DFT results

rev-vdW-DF2 run on cubic GeS₂ (Pa3̄) finished: calculated band gap = 0.00 eV [experiment: GeS2 (amorphous): optical gap 3.07 eV (298 K, Tauc gap)]